Computed values

crystal & system & method & remark & result \\
\hline
single silicon atom substituted into the ruthenium lattice 4.4 Å beneath the (10-11) face & - & r2SCAN+rVV10 on rescaled rev-vdW-DF2 geometries & the same calculation in rev-vdW-DF2 missed its lab check on pure metals & substitution energy of Si for Ru relative to bulk Si and bulk Ru -0.43 eV \\
β-Si3N4(0001) substrate with reactive-site densities of 6.0 NH2/nm² and 6.0 NH/nm² & reaction N-H* + Ta(NtBu)(NEt2)3 → N-Ta(NtBu)(NEt2)2* + HNEt2 (first ligand exchange), 1.50 nm² supercell & r2SCAN+rVV10 & this method missed its lab check on barriers & activation energy with respect to the adsorbed reactant 1.37 eV; saddle-point energy relative to the separated reactants 0.36 eV; reverse barrier height with respect to the products in their adsorbed state 0.56 eV \\
Si–N bond cleavage in the silicon oxynitride cluster model Si(OSiH3)3-NHSiH3 by F⁻ in aqueous solution & associative pathway, 3 additional explicit waters, etchant concentration 1 mol/L & ωB97M-V/SMD//B3LYP-D4 & this method missed its lab check & third-intermediate (adduct) electronic energy relative to the reactants at infinite separation -74.5 kJ/mol; electronic energy of TS4 (Si–N bond cleavage) relative to the separated reactants -56.1 kJ/mol; electronic energy of the post-reactive complex measured from the reactants at infinite separation -88.8 kJ/mol \\
second intermediate in the aqueous cleavage of the Si-N bond of Si(OSi(OH)3)(OH)2-NHSiH3 (a cluster model of nitride with silica on it) by OH⁻ & 3 further explicit waters, etchant at 1 mol/L, associative path; at this point: adduct & ωB97M-V/SMD//B3LYP-D4 & - & Wiberg bond index of the Si–N bond to the leaving group 0.33; intrinsic atomic orbital partial charge on the central silicon atom 1.86 e; q_IAO(leaving N) -0.94 e \\
GaN & lithium interstitial (Li_{i}), q = +1 & r²SCAN & - & mean Bader charge on 3 N atoms at 1.9 Å from the defect centre -1.66 e; mean Bader charge on 3 Ga atoms at 2.3 Å from the defect centre 1.57 e; mean Bader charge on 3 Ga atoms at 2.4 Å from the defect centre 1.58 e; mean Bader charge on 3 N atoms at 2.6 Å from the defect centre -1.62 e; mean Bader charge on 3 N atoms at 3.8 Å from the defect centre -1.61 e \\
the aqueous cleavage of the Si-N bond of Si(OH)2-NH in the ring Si(OH)2NH(SiH2NH)3 (a cluster model of silicon nitride) by HF with H3O⁺ & 3 further explicit waters, etchant at 1 mol/L, its parts already together, associative path & ωB97M-V/SMD//B3LYP-D4 & this method missed its lab check; ωB97M-V's Si-N barriers are far below those from measured etch rates & activation free energy at 25 °C (largest rise from the reactants or any earlier minimum) 27.5 kJ/mol; log10(k_Eyring/s⁻¹) per bond at 25 °C with 1 mol/L pre-associated etchant 8.0 \\
gas-phase dissociative electron attachment e⁻ + In(vinyl) → In⁻ + C2H3 & - & r2SCAN-D4//ωB97X-D3(BJ) & not checked against measurements; an atom's spin-orbit lowering may be too small & thermochemical threshold at 0 K 1.93 eV \\
bare W(110) & reaction Hf(NMe2)4 → Hf(NMe2)3* + NMe2* (Hf(NMe2)4 = tetrakis(dimethylamido)hafnium) at a full inhibitor layer of (diethylamino)trimethylsilane (bound by SiMe3(NEt2) → SiC7H18N* + ½ H2; 2.0 per nm²), 1.48 nm² cell, gas at 10 Pa & transition-state theory on r2SCAN+rVV10 & not checked against measurements; an unconfirmed saddle; other bonds change too; the inhibitors move aside, over an unknown barrier; the product can fall back, so it assumes a further step that takes 1 s; with estimated vibrations & log10(net TOF / s⁻¹) at 150 °C, without competing reactions -28.8; log10(net TOF / s⁻¹) at 250 °C, without competing reactions -27.0; log10(net TOF / s⁻¹) at 350 °C, without competing reactions -25.8 \\